First-principles data

Compound & Symmetry & Case & Method & Remark & Result \\
\hline
La3O3Se & R-3 & - & r2SCAN+rVV10 & - & energy of formation -3.31 eV per atom \\
scheelite-type AgTcO4 & I41/a & - & a search for surface states (r2SCAN) & may differ on a face or cut of like energy & calculated reach of empty surface states into the gap 0.00 eV; calculated reach of filled surface states into the gap 0.06 eV; calculated part of the gap that surface states fill 0.06 eV \\
C₂H₄O₂SeS & Pc & (010) face & r2SCAN+rVV10 & - & ionization potential 5.62 eV \\
ordered In₀.₅GaAl₀.₅O₃ & Pna2₁ & - & HSE06 & - & energy of formation -2.15 eV per atom \\
Sc6Pd7Al16 & Fm-3m & - & r2SCAN+rVV10 & - & shear modulus 70 GPa; Young's modulus 177 GPa \\
YNi₂Si₂ & I4/mmm & (105) face, non-spin-polarized & r²SCAN & - & work function 3.89 eV \\
MgGa₂GeN₄ & Pmn2₁ & - & r2SCAN+rVV10 & - & energy of formation -0.75 eV per atom \\
Ag₂O₃ & Fdd2 & neutral vacancy on the oxygen sublattice, in the oxygen-rich limit & HSE06 & - & defect formation energy 0.13 eV \\
B3 MgTe & - & lithium incorporated on the magnesium sublattice & r2SCAN+rVV10, against HSE06's band edges & - & defect's deepest level, from the nearer band edge 0.81 eV; defect's acceptor level, above the valence-band top 0.81 eV \\
WGe & P213 & - & r²SCAN & - & shear modulus 124 GPa; Young's modulus 315 GPa \\
Pb₂₇Sn₈ReTe₃₆ & Amm2 & - & r2SCAN+rVV10 & - & volume 33.4 Å³ per atom \\
CaMn₂Ge₂ & I4/mmm & - & r²SCAN & - & energy of formation -0.52 eV per atom \\